When the Mg5 Y1(101) surface (space group P4/mmm) (13.3 Å film) is calculated with LDA, the density of states within about 0.2 eV of the Fermi level is 0.745 states/eV per atom. When Lu at the Eu position (LuEu) (site 2 of 2) in europium(II) thiosilicate (space group P2_1/m) (25% Lu) is calculated with HSE06, the computed gap between filled and empty levels is 0.000 eV.